Computed values

compound  theory  remark  thermodynamic threshold (T = 0 K) [eV]
gas-phase ion-pair formation e⁻ + Ti(NH2)2(NMe2) → Ti(NH2)(NMe2)⁺ + NH2⁻ + e⁻  PBE0-D3(BJ)//ωB97X-D3(BJ)  not checked against measurements  9.45